{"compound": "Hf2PdGe2 (hafnium palladium germanide)", "space_group": "P4/mbm", "system": "(100) surface, 9.8 Å thin film", "method": "PBEsol", "workfunction [eV]": 3.70}
{"compound": "ordered Ba0.5Sr0.5PdPb3", "space_group": "Amm2", "method": "r²SCAN", "ΔE_f [eV per atom]": -0.52}
{"compound": "ScTe (scandium monotelluride)", "space_group": "P63/mmc", "system": "Mn_{Sc}, 1 in every 16 substituted", "method": "HSE06", "energy of substitution [eV]": 1.39}
{"compound": "Ag2HgSiOTeSe2", "space_group": "Cm", "method": "SevenNet-0 (machine-learned potential)", "polycrystalline shear modulus in the Voigt-Reuss-Hill approximation [GPa]": 8.80, "Young's modulus (Voigt–Reuss–Hill average) [GPa]": 23.84, "highest zone-center phonon frequency of the computed cell [1/cm]": 872.5, "alloy formation enthalpy from the Cm parent compounds Ag2HgSiOTe3 and Ag2HgSiOSe3 [meV per atom]": 7.703, "ν_VRH": 0.354, "longitudinal sound speed in the polycrystalline material [km/s]": 2.547}
{"compound": "PtAu2 intermetallic", "space_group": "P-3m1", "method": "HSE06", "calculated band gap [eV]": 0.00}
{"compound": "In2Sn2O7 (indium tin oxide)", "space_group": "C2/m", "method": "MACE-MPA-0 (machine-learned potential)", "bulk elastic modulus [GPa]": 88}
{"compound": "NbPtAu", "space_group": "Cmcm", "system": "(010) surface, 14.9 Å film", "method": "r²SCAN", "workfunction [eV]": 5.28}
{"compound": "Sr2Sb2Te", "space_group": "I4/mmm", "method": "PBEsol", "cell volume per atom [Å³/atom]": 32.4}
{"compound": "Co3NiCu3", "space_group": "Imm2", "system": "(010) surface, 7.0 Å film", "method": "r²SCAN", "net magnetization [μ_B/atom]": 0.91}
{"compound": "ZnAl2Se4 (zinc aluminum selenide)", "space_group": "I-42m", "system": "(101) surface, 14.6 Å thin film", "method": "LDA", "ionization potential (IP) [eV]": 6.18}
{"compound": "Fe5NiB6 (iron nickel boride)", "space_group": "Amm2", "system": "P_{B} (site 1 of 4), 1 in every 18 substituted", "method": "N12", "remark": "doubtful: it includes the strain energy of another functional's geometry", "energy of substitution [eV]": 0.19}
{"compound": "Ba2LaSbO6", "space_group": "C2/m", "system": "Ge_{Sb}, 1 in every 4 substituted", "method": "HSE06", "calculated largest spacing between adjacent energy levels near the Fermi level [eV]": 4.928, "calculated energy separation between the highest filled and lowest empty states [eV]": 0.706, "total spin magnetic moment of the cell [μB]": 1, "highest spin moment of any atom [μB]": 0.261}
{"compound": "TiCr2", "space_group": "Fd-3m", "system": "Ca substituting for Ti, 1 in 8", "method": "r2SCAN+rVV10", "remark": "doubtful: it includes the strain energy of another functional's geometry", "energy of substitution [eV]": 4.28}
{"compound": "LaCrF6 (lanthanum chromium fluoride)", "space_group": "Fm-3m", "method": "PBEsol+U", "remark": "without LO-TO splitting", "highest-frequency Γ mode without LO–TO splitting [1/cm]": 628}
{"compound": "MoCo2Ni intermetallic", "space_group": "I-4m2", "system": "Fe_{Mo}, 1 in every 9 substituted", "method": "PBEsol", "N(E) within ~0.4 eV of E_F [states/eV per atom]": 1.094, "spin polarization near E_F [%]": -27.64, "total spin magnetic moment of the cell [μB]": 17.16, "highest spin moment of any atom [μB]": 2.740}
{"compound": "Au3Ag4 intermetallic", "space_group": "Immm", "method": "EAM (force field)", "remark": "without LO-TO splitting", "highest-frequency Γ mode without LO–TO splitting [1/cm]": 163}
{"compound": "Mg2LaCo9 intermetallic", "space_group": "R-3m", "method": "AM05", "ΔE_f [eV per atom]": 0.02}
{"compound": "GeAs2Te4", "space_group": "R-3m", "system": "isolated sheet, 1-layer", "method": "rVV10", "energy of cleavage [J/m^2]": 0.46}
{"compound": "InGa2Te3 (indium gallium telluride)", "space_group": "Cm", "system": "isolated sheet, 1-layer", "method": "PBEsol+D3", "conduction band minimum below the vacuum level [eV]": 3.38}
{"compound": "ordered Cs0.6Rb0.4I (100)", "space_group": "C2/m", "system": "15.3 Å thin film", "method": "HSE06", "ionization potential (IP) [eV]": 5.51}
{"compound": "TiTaMoRh intermetallic", "space_group": "F-43m", "system": "(110) surface, 11.1 Å thin film", "method": "r²SCAN", "N(E) within ~0.2 eV of E_F [states/eV per atom]": 0.628}
{"compound": "Mg2SeI2", "space_group": "P-3m1", "system": "isolated sheet, 1-layer", "method": "r²SCAN", "ionization potential (IP) [eV]": 6.43}
{"compound": "Ga3Al4N3As4", "space_group": "Imm2", "system": "Si substituting for As (site 2 of 4), 12.5% Si", "method": "r²SCAN", "unit cell dimension a [angstrom]": 3.597, "lattice constant b [angstrom]": 3.626, "c-axis lattice parameter [angstrom]": 36.22, "mean dopant-site bond length (CN = 4) [angstrom]": 2.383, "relative variation of the volume per atom [%]": -0.084}
{"compound": "CoGa2 intermetallic", "space_group": "I4/mmm", "method": "PBEsol", "lowest zone-center optical phonon frequency (negative if imaginary) [1/cm]": 110.5}
{"compound": "MgSc2MoO6", "space_group": "R3", "method": "TM", "highest spin moment of any atom [μB]": 1.555}
{"compound": "ordered Si0.5Sn0.5 (001)", "space_group": "Fmmm", "system": "11.0 Å layer with hydrogen surface passivation", "method": "HSE06", "remark": "doubtful: it includes the strain energy of another functional's geometry", "surface formation energy with respect to the bulk and H2 molecules [J/m^2]": 0.771}
{"compound": "InSb5Se4Te5", "space_group": "Cm", "system": "isolated sheet, 1-layer", "method": "rVV10", "harmonic average of the effective mass of holes over crystal directions [m0]": 0.462}
{"compound": "Pt (platinum)", "space_group": "Fm-3m", "system": "Nb_{Pt}, 12.5% Nb substitution", "method": "r²SCAN", "N(E) within ~0.4 eV of E_F [states/eV per atom]": 0.931}
{"compound": "HfTiMnRh", "space_group": "P4mm", "system": "(110) surface, 4.4 Å film", "method": "r²SCAN", "remark": "doubtful", "net magnetization [μ_B/atom]": 0.47}
{"compound": "V2MoFe intermetallic", "space_group": "Fm-3m", "system": "Ru_{Fe}, 1 in every 8 substituted", "method": "PBEsol", "energy of substitution [eV]": -0.29}
{"compound": "Ag3In4Sn intermetallic", "space_group": "P3m1", "system": "neutral Sn_{Ag} (site 1 of 3), 32-atom simulation cell", "method": "HSE06", "N(E) within ~0.4 eV of E_F [states/eV per atom]": 0.357}
{"compound": "FeCoNi3", "space_group": "R3m", "method": "PBEsol", "cell volume per atom [Å³/atom]": 10.5}